DFT results

Hf₂Zr₃N₄ [P3̄m1] ((0001) biaxial strain, ε = -1.5%) was studied in r²SCAN, where its out-of-plane strain ε⊥ for the (0001) orientation equals 1.080 %.